DFT results

| formula | space group | system | functional | remark | result |
|---|---|---|---|---|---|
| BaMgBiH | P3m1 | neutral Bi vacancy, 32-atom cell | PBEsol | - | largest spin moment on one atom 0.020 μB |
| rhombohedral ErFO | - | - | CAM-B3LYP | - | largest spin moment on one atom 2.955 μB |
| BaCoO₇P₂ | #2 | - | PBEsol | - | largest spin moment on one atom 2.508 μB |
| H₄IP | #129 | Mo-on-P substitution (MoP), 1 of 8 replaced | r2SCAN+D3(BJ) | doubtful: the result may have an error that comes from the set-up or the analysis | largest spin moment on one atom 0.491 μB |
| Cl₄CrRb₂(100) surface | #139 | 7.4 Å thin film | HSE12s | - | largest spin moment on one atom 3.651 μB |
| Al₂CaO₄ | #11 | Nb-on-Al substitution (NbAl) (site 2 of 2), 1 of 8 replaced | mBEEF | doubtful: differences from other cells or methods may come from unequal k-meshes, smearings or other settings | largest spin moment on one atom 1.372 μB |
| FeNaO₈Se₂ | #12 | - | r2SCAN+rVV10 | - | largest spin moment on one atom 4.069 μB |
| MgO₄₂Si₁₃Zn₁₄ | #146 | - | r2SCAN | - | largest spin moment on one atom 0.138 μB |
| Fe₂GeHf(110) surface | #225 | 4.2 Å thin film | LDA+SOC | - | largest spin moment on one atom 0.657 μB; largest orbital moment on one atom, in size 0.041 μB |
| SrCo2Zn3 | P6/mmm | - | r2SCAN+rVV10 | - | largest spin moment on one atom 1.536 μB |
| MnN | #139 | B-on-N substitution (BN), 1 of 16 replaced | sX-LDA | - | largest spin moment on one atom 4.178 μB |
| NbVO5 | Pmn21 | Mo substituting for Nb, 25% Mo | HSE06 | doubtful: differences from other cells or methods may come from unequal k-meshes, smearings or other settings | largest spin moment on one atom 0.736 μB |